Simulation summary

CuNi2I6 in C2/m, nanosheet, 1 layer | WC (remark: not the ground state; doubtful: it includes the strain energy of another functional's geometry) | E_f -0.3 eV atom⁻¹